Calculated properties

[r2SCAN meta-GGA] GaN (P63mc) with F on 6.25% of the N sites (2.7×10²¹ cm⁻³), periodic array of neutral dopants, at the undoped r2SCAN lattice, site symmetry m, no spin-orbit coupling (remark: not checked against measurements; another form is close in energy, and other methods may prefer it; the conduction band edge is ill-defined): ΔEC on doping, lowest sublevel of the split edge = -1.951 eV, spectral weight of the lowest level formed by splitting of the conduction band edge Ec = 25 %, energy shift on doping of the second-lowest component of the split conduction band minimum = 0.563 eV, spectral weight carried by the second-lowest level arising from the conduction-band-edge splitting = 64 %
[r2SCAN meta-GGA] InAlP₂ (P-4m2) with 3.12% of the P sites occupied by Se (6.8×10²⁰ cm⁻³), ordered alloy, periodic array of neutral dopants, at the undoped r2SCAN lattice, no spin-orbit coupling (remark: not checked against measurements): ΔEC on doping, lowest sublevel of the split edge = -0.131 eV, spectral weight of the lowest level formed by splitting of the conduction band edge Ec = 46 %, energy shift on doping of the second-lowest component of the split conduction band minimum = 0.022 eV, spectral weight carried by the second-lowest level arising from the conduction-band-edge splitting = 50 %
[LAK on r2SCAN+rVV10 geometries] 2H-MoTe₂ (P63/mmc) containing 1.6×10²¹ cm⁻³ substitutional N_Te defects (6.25% of Te sites), bulk layered crystal, periodic array of neutral dopants, at the undoped r2SCAN+rVV10 lattice, no spin-orbit coupling (remark: not checked against measurements): ΔEC on doping, lowest sublevel of the split edge = 0.145 eV, spectral weight of the lowest level formed by splitting of the conduction band edge Ec = 59 %, energy shift on doping of the second-lowest component of the split conduction band minimum = 0.332 eV, spectral weight carried by the second-lowest level arising from the conduction-band-edge splitting = 8 %
[TASK on r2SCAN geometries] GaN (P63mc) with F on 2.78% of the N sites (1.2×10²¹ cm⁻³), periodic array of neutral dopants, at the undoped r2SCAN lattice, site symmetry m, no spin-orbit coupling (remark: not checked against measurements; another form is close in energy, and other methods may prefer it; the conduction band edge is ill-defined): ΔEC on doping, lowest sublevel of the split edge = -1.991 eV, spectral weight of the lowest level formed by splitting of the conduction band edge Ec = 18 %, energy shift on doping of the second-lowest component of the split conduction band minimum = 0.345 eV, spectral weight carried by the second-lowest level arising from the conduction-band-edge splitting = 78 %
[LAK on r2SCAN+rVV10 geometries] 2H-WSe₂:Re (P63/mmc, [Re] = 5.0×10²⁰ cm⁻³, 3.12% of W sites), bulk layered crystal, periodic array of neutral dopants, at the undoped r2SCAN+rVV10 lattice, site symmetry mm2, no spin-orbit coupling (remark: not checked against measurements; another form is close in energy, and other methods may prefer it): shift ΔE of the lowest CBM-derived majority-spin level upon doping = -0.539 eV, spectral weight of the lowest CBM-derived majority-spin level = 13 %, shift ΔE of the second-lowest CBM-derived majority-spin level upon doping = 0.008 eV, spectral weight of the second-lowest CBM-derived level (majority spin) = 49 %, majority-spin shift of the third-lowest conduction-band-edge sublevel upon doping = 0.092 eV, share of spectral weight in the third-lowest sublevel of the split CBM, majority spin = 36 %
[r2SCAN meta-GGA] hexagonal ZnO (P63mc) with Re substituting for 2.78% of the Zn atoms (1.2×10²¹ cm⁻³), periodic array of neutral dopants, at the undoped r2SCAN lattice, site symmetry 1, no spin-orbit coupling (remark: not checked against measurements; another form is close in energy, and other methods may prefer it; the conduction band edge is ill-defined): shift ΔE of the lowest CBM-derived majority-spin level upon doping = -0.683 eV, spectral weight of the lowest CBM-derived majority-spin level = 43 %, shift ΔE of the second-lowest CBM-derived majority-spin level upon doping = 0.632 eV, spectral weight of the second-lowest CBM-derived level (majority spin) = 45 %
[LAK on r2SCAN geometries] 3C-SiC (space group F-43m) doped with 1.5×10²¹ cm⁻³ Mn occupying 3.12% of the C sites, periodic neutral dopants, r2SCAN lattice of the undoped material, dopant site symmetry m, SOC not included (remark: not checked against measurements; another form is close in energy, and other methods may prefer it): shift upon doping of the lowest component of the split minority-spin CBM = -0.972 eV, spectral weight, lowest split CBM level (minority spin) = 9 %, change in energy with doping of the next-to-lowest level split from the bottom of the conduction band, for minority spin = -0.595 eV, spectral weight of the next-to-lowest minority-spin level formed by the splitting of the bottom of the conduction band = 11 %, shift upon doping of the third-lowest split CB-edge level, spin-minority = -0.026 eV, w3 of the split conduction band minimum (minority spin) = 30 %
[LAK on r2SCAN geometries] AlP (F-43m) at a substitutional S doping level of 3.8×10²⁰ cm⁻³ (P-site dopant fraction x = 1.56%), periodic array of neutral dopants, at the undoped r2SCAN lattice, no spin-orbit coupling (remark: not checked against measurements): ΔEC on doping, lowest sublevel of the split edge = -0.080 eV, spectral weight of the lowest level formed by splitting of the conduction band edge Ec = 32 %, energy shift on doping of the second-lowest component of the split conduction band minimum = -0.003 eV, spectral weight carried by the second-lowest level arising from the conduction-band-edge splitting = 67 %